Calculated properties

1. fluorinated monoclinic HfO2(-111), with 18.3 F per nm², surface Hf atom (bonded to 3 O and 4 F, and to Cl of the adsorbate; 2.0 Å below the adsorbate-free surface's top heavy atom) beside intact adsorbed ZrCl4, coverage 0.76 per nm²: HSE06 ΔSCF on r2SCAN+rVV10 geometries (remark: its lab check passed, but had no case like this; the surface is metastable, as it has a lower form; partly dissociated, with a bond stretched by over 18%; its calibration, in a metal, may not carry over; less sure, as electrons probably drifted into a level that the hole pulls down; less sure for a transition metal in a compound) E_B(Hf 4f7/2) (adsorbate-free surface E_vac = 0, calibrated to one experimental line) 24.95 eV